Formula & Symmetry & Case & Method & Fluorine adsorption energy calculated with the r²SCAN functional [eV] \\
\hline
Ti$_{2}$Ir$_{3}$ intermetallic & I4/mmm & (0 0 1) surface plane, slab: large & r2SCAN meta-GGA & -0.11 \\